{"formula": "Si (silicon)", "case": "point defect Fe(Si), charge 0, spin 2, about Cs symmetry, nucleus: Si with 4 Si at 2.34 to 2.36 Å, 3.87 Å from the atom with the most spin, mean of 2 alike", "xc": "DD-PBE0 on HSE06 geometries", "remark": "the isotropic part lacks core polarization", "Si-29 contact hyperfine constant [MHz]": -4.28, "axial component b of the ²⁹Si hyperfine tensor (A∥ = a + 2b) [MHz]": -0.85}